{"compound": "α-cristobalite SiO₂(101) with 4.9 Q3 silanols (single Si-OH) per nm²", "system": "reaction O-SiH3* + N2H4 → O-SiH2(NHNH2)* + H2 (co-reactant's ligand exchange; following O-H* + SiH3(NiPr2) → O-SiH3* + HNiPr2; the grafted Si is bonded to one O of the surface), slab model with a 1.63 nm² lateral cell", "method": "transition-state theory on HSE06-D3(BJ)//r2SCAN+rVV10", "remark": "r2SCAN+rVV10 missed its lab check on barriers; a higher saddle may lie on the way", "log10 of the rate coefficient in s⁻¹ for crossing the barrier out of the adsorbed state at 300 °C": 0.1, "log10 of the rate coefficient in s⁻¹ for crossing the barrier out of the adsorbed state at 400 °C": 1.8}
{"compound": "H-passivated Si(001)-(2×1) with +1.5% biaxial in-plane strain", "system": "reaction Si2H6(g) + H* → SiH3* + SiH4(g) (exchange with a surface group; the molecule's Si atom gives one of its own H atoms to the leaving group, and takes the surface's) at a surface Si atom, slab model with a 2.44 nm² lateral cell", "method": "transition-state theory on rev-vdW-DF2//r2SCAN+rVV10", "remark": "not checked against measurements", "log10 of the rate coefficient in s⁻¹ for crossing the barrier out of the adsorbed state at 800 °C": 4.4, "log10 of the rate coefficient in s⁻¹ for crossing the barrier out of the adsorbed state at 1000 °C": 5.7}
{"compound": "otherwise H-terminated Si(001)-(2×1)", "system": "reaction SiH3CH3(g) → SiH3* + CH3* (dissociative adsorption; SiH3 goes to the Ge atom and CH3 to the Si atom) at the two atoms of one dimer (bare Si and bare Ge), slab model with a 2.36 nm² lateral cell", "method": "transition-state theory on ωB97M-V//r2SCAN+rVV10 with a CCSD(T) cluster correction", "remark": "r2SCAN+rVV10 missed its lab check on barriers", "log10 of the rate coefficient in s⁻¹ for crossing the barrier out of the adsorbed state at 800 °C": 5.1, "log10 of the rate coefficient in s⁻¹ for crossing the barrier out of the adsorbed state at 1000 °C": 6.2}